Simulation summary

PBEsol on r2SCAN+rVV10 geometries run on free-standing Hf0.5Zr0.5O2 slab (parent phase: tetragonal P42/nmc, orientation: (112), cation layers: 8), indexed with a = 3.6 Å, b = 3.6 Å, c = 5.2 Å, alternating Hf/Zr layers, coverage of 2 H2O per 37 Å² surface cell on each side (remark: not checked against measurements; it may have no barrier to the lower form; only metastable) finished: formation energy relative to monoclinic P21/c bulk and gas-phase H2O at 0 K = 142.4 meV per cation